Calculated properties

Formula	Case	Theory	Remark	Ge 2p binding energy shift referenced to the average in the interior of defect-free Si0.5Ge0.5 [eV]
pseudomorphic Si0.5Ge0.5 layer on the Si(001) substrate	Ge atom (bonded to 2 Si at 2.40 to 2.41 Å and 2 Ge at 2.43 to 2.44 Å; 3.9 Å from the defect's centre; 4.9 Å into the Si0.5Ge0.5 from the interface) at a Si vacancy (charge -1; spin moment 1 μB; 2.1 Å into the Si0.5Ge0.5 from the interface) in a stack	PBEsol ΔSCF on HSE06 geometries	atoms' shifts narrowly missed their lab check; one small model of the interface; the mean of any spin-split line	-0.26